- filled skutterudite Fe₄EuP₁₂, neutral interstitial O atom (Oᵢ), 34-atom cell: PBEsol density of states within about 0.4 eV of the Fermi level 0.522 states/eV per atom, spin polarisation near the Fermi level 55.83 %, net spin moment of the cell 12.26 μB, largest spin moment on one atom 6.525 μB